Computed values

Q: What does PBEsol give for GaZnCo2Ir2Ti2 [No. 115]?
A: The lattice constant a is 4.207 Å and the lattice constant c is 5.906 Å.

Q: What does PBEsol give for Cu substituting for Ni (site 3 of 4) in MnFe2Ni3 [P4/mmm] (8.33% Cu)?
A: The lattice constant a is 2.447 Å, the lattice constant c is 21.43 Å, the mean distance from the doped site to its 12 nearest neighbours is 2.498 Å and the change in volume per atom is 0.324 %.

Task: estimate the r²SCAN result for MgRb2CsBr5 [No. 71].
Answer: lattice constant a 5.282 Å, lattice constant b 7.940 Å and lattice constant c 16.02 Å

Q: What does r²SCAN give for an In_Au center (site 2 of 3) in Ga3AgAu4La2 [No. 21] (1 out of 12) (remark: doubtful: the cells may differ in a second way, such as a distortion that only some of them made, so their differences needn't come from the stated change)?
A: The lattice constant a is 6.323 Å, the lattice constant b is 6.431 Å, the lattice constant c is 10.56 Å, the mean distance from the doped site to its 4 nearest neighbours is 2.757 Å and the change in volume per atom is 0.654 %.